{"compound": "TiVCo", "space_group": "Amm2", "method": "DFT-r2SCAN", "L* (CIELAB colour)": 82, "a*": 0.00, "CIELAB b*": 2, "CIE 1976 a,b chroma": 2}
{"compound": "MnRu6Si5", "space_group": "Cmmm", "method": "DFT-r2SCAN", "Bader volume averaged over Mn sites [Å3]": 9.1, "Bader volume averaged over Ru sites [Å3]": 15.3, "Bader volume averaged over Si sites [Å3]": 9.8}